First-principles data

Crystal, Space group, Functional, Oxidation limit against Li [V], Reduction limit against Li [V], Capacity for Li of the first step of oxidation [mAh/g], Capacity for Li of the first step of reduction [mAh/g]
layered MnLi2O3, "C2/m, #12", r2SCAN+U, 3.75, 1.61, 275, 229